First-principles data

Mg4Hg2STe5 (space group P3m1, No. 156) / PBEsol / density of states N(E) averaged over approximately E_F ± 0.4 eV 0.311 states/eV per atom